{"formula": "bond-breaking step that turns adsorbed AlCl3 into adsorbed AlCl2 plus chlorine adatom on Al/Ru-terminated RuAl(110)", "xc": "optB88-vdW//rev-vdW-DF2", "remark": "the same calculation in rev-vdW-DF2 missed its lab check; it probably has a faster way to split", "forward activation barrier from the adsorbed reactant [eV]": 0.12, "TS energy vs. gas-phase reactant [eV]": -2.15}